Calculated properties

[GGA-PBE] tetragonal iridium oxide [P4_2/mnm, tetragonal], (100) face, 6.8 Å thin film: density of states within about 0.2 eV of the Fermi energy = 0.830 states/eV per atom
[GGA-PBE] C54 titanium disilicide [Fddd, orthorhombic], (100) face, 8.4 Å thin film: density of states within about 0.2 eV of the Fermi energy = 0.643 states/eV per atom